| Compound | Symmetry | System | Method | Remark | Result |
|---|---|---|---|---|---|
| non-crystalline In–Ga–Zn oxide with [In]:[Ga]:[Zn] = 3:2:1 | - | O atom (of a hydroxyl; neighbours Zn at 2.05 Å (which has 5 O), In at 2.16 Å (6 O), In at 2.63 Å (6 O); H at 0.975 Å; 0.97 Å from the defect) at interstitial H (charge +1; as a hydroxyl; nearest metals Zn at 2.4 Å, Ga at 2.5 Å, In at 2.6 Å, In at 2.9 Å and Ga at 3.0 Å), broadening = 1 eV, energy calibrated to expt. ZnO peak | r²SCAN with half a core hole | not checked against measurements; a learned potential made the glass | O K-edge absorption intensity at the top of peak 1 of 2 (as a cross section) 0.82 Mb; σ_peak (O K-edge, 2nd of 2 peaks) 1.39 Mb |
| protonolysis channel of the gas-phase GaF3 + HN(CH3)2 reaction leading to Ga(N(CH3)2)F2 + HF | - | - | ωB97X-D3(BJ) | - | length of the reacting Ga–F bond in the first reactant 1.73 Å; Ga-F Mayer BO (reacting bond, reactant 1) 1.06; Hirshfeld stockholder charge of the first reactant's gallium atom 0.83 e; H–N bond length (reacting bond, second reactant) 1.01 Å; Mayer bond order (MBO) of the reactive H–N bond in the second reactant 0.98 |
| m-HfO2(-111) fluorinated to 18.3 F per nm² | - | ligand transfer F* + Al(CH3)3 → CH3* + AlF(CH3)2, which hands CH3 to a top Hf atom (originally bonded to 5 F and 3 O; already with 1 CH3 in place of as many F), surface unit cell of 1.31 nm² | rev-vdW-DF2//r²SCAN+rVV10 | r2SCAN+rVV10 missed its lab check on barriers; a higher saddle may lie on the way; a surface atom is also pulled from its site; the starting surface has a lower form; the surface is metastable, as it has a lower form | activation energy Ea, referenced to the adsorbed state 0.72 eV; energy of the transition state relative to the isolated reactants 0.08 eV; reverse barrier from the adsorbed products 1.52 eV |
| TiC | Fm-3m | Ar_i center, other low-energy position, Ar in place of a host C pushed off-site, Ar neighbors Ti ×6 and C ×12, Ar offset 0.04 Å from the nearest regular C lattice site | PBEsol on rescaled r²SCAN geometries | not checked against measurements; the lowest interstitial has a host atom off its site, which may take a high barrier to reach | energy relative to the most stable r2SCAN site (Ar with 6 Ti and 4 C neighbors, host C displaced off the lattice sites) excluding zero-point energy 0.05 eV |
| Be+Si co-substituted GaN in the zinc blende structure (cation site fractions: Be 4.17%, Si 4.17%) | - | unstressed, disorder represented by a single Ga44Be2Si2N48 quasirandom cell | r²SCAN+rVV10 | - | effective CN of Ga 4.0; mean interatomic distance from Ga to its bonded neighbors 1.941 Å; effective CN of Si 4.0; mean interatomic distance from Si to its bonded neighbors 1.771 Å; effective CN of Be 3.9; mean interatomic distance from Be to its bonded neighbors 1.812 Å |
| wurtzite AlN | - | Ti_Al-H_i complex, net magnetization 0 μB (q = +2), 1 μB (q = +1), metastable geometry for q = +1 | HSE06 | one charge is never the lowest (negative U); the pair isn't bound at some charges | ΔQ (+2/+1) 1.13 amu^½ Å; max. atomic displacement, +2/+1 0.10 Å |
| amorphous indium-gallium oxide (1:5 In:Ga) | - | O atom (neighbours Ga at 1.85 Å (which has 4 O), Ga at 1.97 Å (5 O), In at 2.07 Å (4 O)), no defects, quench #7, broadening = 1 eV, energy calibrated to expt. ZnO peak | r²SCAN with half a core hole | not checked against measurements; a learned potential made the glass | O K-edge absorption intensity at the top of peak 1 of 2 (as a cross section) 1.16 Mb; σ_peak (O K-edge, 2nd of 2 peaks) 0.97 Mb |
| Al-terminated NiAl(100) with an adsorbed Ni atom | - | - | r²SCAN+rVV10//rev-vdW-DF2 | the same calculation in rev-vdW-DF2 missed its lab check | formation energy relative to Ni(s) 0.05 eV |
| hydroxylated α-cristobalite SiO2(101) with 4.9 single silanols per nm² | - | reaction O-Fe(iPr-amd)* + H2O + H2O → O-Fe(OH)* + HiPr-amd + H2O (co-reactant's ligand exchange; following O-H* + Fe(iPr-amd)2 → O-Fe(iPr-amd)* + HiPr-amd; the grafted Fe is bonded to one O and one OH of the surface; iPr-amd = N,N'-diisopropylacetamidinato), surface cell area 1.63 nm² | transition-state theory on r²SCAN+rVV10 | this method missed its lab check on barriers; the products lie above the transition state | log10[k(100 °C)/s⁻¹], starting from the adsorbed state 10.7; log10[k(200 °C)/s⁻¹], starting from the adsorbed state 10.9; log10[k(300 °C)/s⁻¹], starting from the adsorbed state 11.1; log10[k(400 °C)/s⁻¹], starting from the adsorbed state 11.2 |
| N vacancy near the pseudomorphic Al0.5Ga0.5N/GaN(0001) interface | - | d = 6.0 Å into Al0.5Ga0.5N from interface 1, (0001) Ga-face of GaN abutting Al0.5Ga0.5N, NN: 2 Al + 2 Ga | HSE06 | one site in one model; shallow levels aren't counted | energetically favoured charge state with EF at the top of the GaN valence band 3 e; stable charge state for the Fermi level at the GaN conduction band minimum 1 e |
| wurtzite ZnO | P63mc | Mg_Zn-Li_i complex, charge +1, Cs symmetry, local vibrational mode: the 5th highest of 5, in a phonon gap | r2SCAN | its lab check passed, but had no case like this | harmonic frequency shift on replacing the defect's ⁷Li with ⁶Li 0.6 cm⁻¹; harmonic isotopic frequency shift on replacing ²⁴Mg with ²⁶Mg at the defect's Mg site -4.3 cm⁻¹; harmonic isotopic shift on replacing ¹⁶O with ¹⁸O at a site 1.92 Å from the defect's Li -3.1 cm⁻¹ |
| m-ZrO2(-111) fluorinated to 18.0 F per nm² | - | ligand transfer F* + SnCl4 → Cl* + SnFCl3, which hands Cl to a top Zr atom (originally bonded to 5 F and 3 O), surface unit cell of 1.33 nm² | ωB97M-V//r²SCAN+rVV10 | r2SCAN+rVV10 missed its lab check on barriers; a higher saddle may lie on the way; a more strongly bound state lies off this path; the ligand ends on another atom; the saddle may be that of another motion; the starting site has a lower form; the surface is metastable, as it has a lower form | Ea,overall (largest rise from any state to a later one, incl. desorption) 1.27 eV |
| periodic (111) heterostructure of alternating CaTiO3 and CaZrO3 perovskite layers | - | 2 then 2 cation planes per repeat, zero-stress cell, Pc (No. 7) | PBEsol | not checked against measurements | softest optical mode frequency at Γ (40 atoms per cell, LO-TO splitting not included) 93 cm⁻¹; highest Γ-point optical phonon frequency (40-atom cell, without LO-TO splitting) 787 cm⁻¹ |
| Ti5Si3 | P63/mcm | Br_i center, 1 bar Br2 atmosphere, in the absence of compound formation | r2SCAN | not checked against measurements | log₁₀ solubility of Br (Br/host atomic ratio) at 100 °C -3.2; log₁₀ solubility of Br (Br/host atomic ratio) at 400 °C -4.4; log₁₀ solubility of Br (Br/host atomic ratio) at 800 °C -4.9 |
| diamond cubic Si | - | Se_Si-Sn_Si complex, net magnetization 1 μB (q = +1), 0 μB (q = 0) | DD-r²SCAN | - | E(+/0) - E_VBM 0.91 eV; E_CBM - E(+/0) 0.24 eV |
| elementary step Ir(CH2CHCH2)3* → Ir(CH2CHCH2)2(CH2CHCH)* + H* on CH2CHCH2-covered Ir(111) with 3.1 preadsorbed CH2CHCH2 per nm² | - | 1.61 nm² surface supercell | harmonic transition-state theory on r²SCAN+rVV10//rev-vdW-DF2 | the same calculation in rev-vdW-DF2 missed its lab check on clean surfaces' barriers; the barrier may be far too high, as the path may not begin at the reactant's lowest pose; may be too fast, as any rise to the separated fragments isn't counted | log10(k1/s⁻¹), forward step, T = 200 °C 8.1; log10(k1/s⁻¹), forward step, T = 300 °C 9.0; log10(k1/s⁻¹), forward step, T = 400 °C 9.6 |
| polar orthorhombic Hf0.5Zr0.5O2 (space group 29) with cation-site Ba at 6.25% and compensating O vacancies on 3.12% of the O sublattice | - | εxx = εyy = -2% referred to the polar phase's (001) plane, this phase's own lowest-energy orientation, one SQS realization, Hf15Zr15Ba2O62 | PBEsol | not checked against measurements | smallest of the three pseudocubic lattice parameters 4.932 Å; intermediate pseudocubic lattice constant 5.180 Å; long-axis lattice parameter of the pseudocubic cell 5.306 Å |
| HfSiO4 | I41/amd | Si on Hf's site next to Ti on Hf's site, charge -1, spin 1/2, about Cs symmetry, nucleus: Hf with 8 O at 2.13 to 2.33 Å, 3.47 Å from the atom with the most spin | HSE06 | - | local spin population from Voronoi analysis 0.003 electrons; atomic d spin population ρd (PAW sphere) 0.002 electrons |
| hydroxylated α-Al2O3(0001) (15.3 bridging OH/nm²) | - | band of the antisymmetric Mo-F stretch of F bonded to Mo (mixed with the bend of OH bonded to two Al; the higher in wavenumber of 2 such; 2 modes per cell) at the reacting site after the step O-H* + MoF6 → O-MoF5* + HF, 1.4 nm² supercell | PBEsol | not checked against measurements; the product may have lower forms; less sure, as it couples to atoms that were held | infrared intensity I⊥ (per cell, field perpendicular to the surface plane) 5.9 km/mol |
| amorphous InGaZnO4 slab bearing 6.9 OH per square nanometer of surface | - | band of the Ga-O stretch of O bonded to Ga and Si (mixed with the Si-O stretch of O bonded to Ga and Si; symmetric Si-C stretch of CH3 bonded to Si; one mode per cell) at the reacting site after the step O-H* + SiMe3(NMe2) → O-SiMe3* + HNMe2, 1.2 nm² supercell | PBEsol | one small patch, and a learned potential made the glass; the product may have lower forms | average length of the bonds undergoing the stretching vibration 1.775 Å |
| amorphous Ga2O3 | - | O atom (bonded to 3 Ga; 3.33 Å from the defect) at an O vacancy (charge 0; the missing O was bonded to 4 Ga; nearest metals Ga at 2.0 Å, Ga at 2.1 Å, Ga at 2.3 Å, Ga at 2.3 Å and Ga at 3.1 Å) | HSE06 on r²SCAN geometries | such values missed their lab check; a learned potential made the glass | ¹⁷O quadrupole coupling C_Q (eQV_zz/h) 6.29 MHz |
| amorphous As2Se3 | - | one CO2 molecule, at one cell's lowest site, centred 3.07 Å from the nearest atom of the undisturbed glass, closest contact O to Se 3.29 Å | r²SCAN+rVV10 | not checked against measurements; a learned potential made the glass | solution energy E_sol (gas-phase reference, negative = bound) -0.41 eV; vibrational zero-point contribution to the solution energy E_sol 0.02 eV |
| gadolinium-doped HfO2, antipolar orthorhombic phase (Pbca), 12.5% of cation sites doped, 3.12% of oxygen sites vacant as compensation | - | εxx = εyy = 0% referred to the polar phase's (111) plane, this phase's own lowest-energy orientation, one SQS realization, Hf28Gd4O62 | LDA | not checked against measurements | smallest of the three pseudocubic lattice parameters 5.010 Å; intermediate pseudocubic lattice constant 5.076 Å; long-axis lattice parameter of the pseudocubic cell 5.182 Å |
| bare Co(0001) | - | N atom (bonded to 2 N, and to Co of the surface) of intact adsorbed benzotriazole, coverage 1.19 per nm² | r²SCAN ΔSCF on r²SCAN+rVV10 geometries | its lab check passed, but had no case like this | binding energy of the N 1s photoemission line (zero at the Fermi level, calibrated using one measured line) 399.33 eV |